Computed values

When CO2/Ru(0001) is calculated with rev-vdW-DF2 (remark: this method missed its lab check on binding energies), the harmonic ΔG_ads at 200 °C, 10 Pa is 0.64 eV, the harmonic ΔG_ads at 300 °C, 10 Pa is 0.88 eV and the harmonic ΔG_ads at 400 °C, 10 Pa is 1.12 eV.
We ran r2SCAN+rVV10//rev-vdW-DF2 on Si3H8(ads) on Si-terminated WSi2(112), tetragonal phase (remark: the same calculation in rev-vdW-DF2 missed its lab check on binding energies) and found that its harmonic ΔG_ads at 200 °C, 10 Pa is 0.70 eV, its harmonic ΔG_ads at 300 °C, 10 Pa is 0.94 eV and its harmonic ΔG_ads at 400 °C, 10 Pa is 1.18 eV.